First-principles data

Compound  Symmetry  System  Functional  Remark  Result
YInPt2O7  Imma  -  DFT (r2SCAN)  -  density 9.115 g/cm³; mean distance to the nearest neighbour 2.050 Å; lattice constant a 7.116 Å; lattice constant b 7.161 Å; lattice constant c 10.09 Å; mean distance from the Pt site to its 6 nearest neighbours 2.007 Å
VGe2  I4/mmm  -  PET-OMAD-S (machine-learned potential)  -  volume 14.3 Å³ per atom
TaCo3  I4/mmm  -  DFT (LDA)  doubtful: it includes the strain energy of another functional's geometry  energy relative to the R-3m structure 57.39 meV/atom
CaCuO2  Cmmm  biaxial ε∥ = -1.5%, (010) plane  DFT (r2SCAN)  -  volume 11.4 Å³ per atom
Li2CdSiS2Se2  Cc  biaxial ε∥ = -1.5%, (001) plane  DFT (PBEsol)  -  volume 21.3 Å³ per atom
Sr2Ca2SbBiO  I4mm  -  DD-r2SCANH  -  theoretical smallest direct gap 1.700 eV
U3RuRh2Sn3  P-6  biaxial ε∥ = +1.5%, (0001) plane  DFT (PBEsol)  -  density of states within about 0.2 eV of the Fermi level 1.926 states/eV per atom; spin polarisation near the Fermi level 88.05 %; largest spin moment on one atom 1.847 μB; energy relative to the unstrained cell 4.458 meV/atom; mean in-plane stress, positive in tension 2.236 GPa
ZrTiSi  I4/mmm  -  DFT (PBEsol)  without LO-TO splitting  highest zone-center phonon 346 cm⁻¹
Cu2BiMnSe4  I-42m  -  MACE-MPA-0 (machine-learned potential)  -  bulk modulus 44 GPa
Au4Ag3  Immm  -  SevenNet-l3i5 (machine-learned potential)  without LO-TO splitting  highest zone-center phonon 142 cm⁻¹
Ba3NiRu2Ir3As6  F222  -  DFT (PBEsol)  -  volume 20.6 Å³ per atom
MnTiSb2  P-3m1  -  HSE12  -  density of states within about 0.2 eV of the Fermi level 0.244 states/eV per atom; spin polarisation near the Fermi level 15.26 %; shear modulus (Hill average) 43.19 GPa; Young's modulus (Hill average) 106.8 GPa; elastic constant C11 113.3 GPa; elastic constant C12 44.48 GPa
CaNi2Pd2Pb6  Amm2  -  PET-OMat-S (machine-learned potential)  -  bulk modulus 63 GPa
La3Pd4Ag4  Immm  in the unit cell of La3Pd4Zn4  DFT (PBEsol)  -  bulk modulus 130 GPa
MgCo6GaC2  Fm-3m  ↑↓↑↓ spin stacking of (111) planes  DFT (r2SCAN)  -  volume 10.5 Å³ per atom
ordered Pt2AuSe1.5S1.5  P3m1  -  DFT (r2SCAN)  -  density 10.87 g/cm³; mean distance to the nearest neighbour 2.450 Å; lattice constant a 7.252 Å; lattice constant c 5.056 Å; mean distance from the Au site to its 6 nearest neighbours 2.801 Å